Calculated properties

We ran HSE on Zr substituting for Ti in TiNb2Ga2 (P4/mbm) (1 in 6) and found that its substitutional energy is -0.07 eV.

We ran r²SCAN+SOC on TaAsSe (Immm) and found that its volume per atom is 18.9 Å3/atom.

We ran mBEEF on the sodium lithium tantalum sulfide NaLiTa2S4 (P-3m1) (remark: doubtful: it includes the strain energy of another functional's geometry) and found that its heat of formation is -1.28 eV per atom.

When the (110) face of intermetallic HfZrAg (P4/mmm) (slab thickness = 6.8 Å) is calculated with r²SCAN, the calculated band gap is 0.00 eV.

We ran r²SCAN on the (110) surface of AgInSn (F-43m) (4.7 Å film) and found that its calculated band gap is 0.00 eV.

When Be2SnSiSb4 (I-4) is calculated with MS1, the heat of formation is 0.05 eV per atom.

We ran HSE06+D3 on the indium selenide In2Se5 (Cc) and found that its calculated band gap is 1.98 eV.

When the (110) surface of Nb5W3 (P4/mmm) (11.4 Å film) is calculated with GGA-PBEsol, the surface formation energy is 2.79 J/m².

When intermetallic MgZr4Cu (P4/mmm) is calculated with MACE-MPA-0 (machine-learned potential), the Voigt–Reuss–Hill shear modulus is 32.98 GPa, the modulus of elasticity (Hill average) is 85.30 GPa, the elastic modulus C11 is 124.4 GPa, the elastic modulus C12 is 30.93 GPa, the elastic modulus C13 is 56.88 GPa and the elastic modulus C33 is 82.64 GPa.

We ran r²SCAN on intermetallic Pb3Cu2In2 (P2/m) and found that its N(E) within ~0.4 eV of EF is 0.381 states/eV per atom.

When a neutral N vacancy (site 1 of 3) in In5N3P2 (R3m) (30-atom cell, from the pure elements) is calculated with mBEEF (remark: doubtful: it includes the strain energy of another functional's geometry), the defect formation energy is 1.38 eV.

We ran BLYP on a neutral Pd monovacancy in a sheet of PdSeO3 (40-atom supercell, elemental reference states) (remark: doubtful: it includes the strain energy of another functional's geometry) and found that its defect formation energy is 1.68 eV.